Calculated properties

CsAu (Pm-3m), at 4.5 GPa | DFT (PBEsol) | bulk elastic modulus: 37 GPa
Mg3NF3 (No. 221), +2.4% biaxial strain in the (111) plane | PET-OMAD-S (machine-learned potential) | wavenumber of the lowest-lying optical phonon at the Brillouin zone centre (negative if imaginary): 179.6 cm-1 | κl,avg (300 K): 14.21 W m⁻¹ K⁻¹ | phonon thermal conductivity perpendicular to the c-axis at 300 K: 14.18 W m⁻¹ K⁻¹ | lattice thermal conductivity parallel to c (300 K): 14.28 W m⁻¹ K⁻¹ | orientation-averaged phonon thermal conductivity at 300 K for isotopically pure material: 14.46 W m⁻¹ K⁻¹
TlSe-type TlInS2 | r2SCAN meta-GGA | density: 6.090 g cm⁻³ | average nearest-neighbor distance: 2.711 Å | cell parameter a: 7.900 Å | unit-cell edge length c: 6.699 Å | mean bond length between the S site and its 2 nearest neighbours: 2.499 Å
K3NaF4 (No. 221) | DFT (PBEsol) | ΘD (elastic): 355.4 K
NbN (No. 186) | DFT (PBE) | D(E) averaged from about 0.2 eV below to about 0.2 eV above EF: 0.290 states/eV per atom | average vF: 3.129 10⁵ m/s
NaZn3 (No. 221) | PBE+D3(BJ) | bulk elastic modulus: 45 GPa
AlBPSb (No. 156), at 12 GPa | r2SCAN meta-GGA | calculated energy gap: 0.7 eV
α-Ga | PET-OMAD-S (machine-learned potential) | bulk elastic modulus: 57 GPa [experimental value: bulk modulus 56.9 GPa (α)]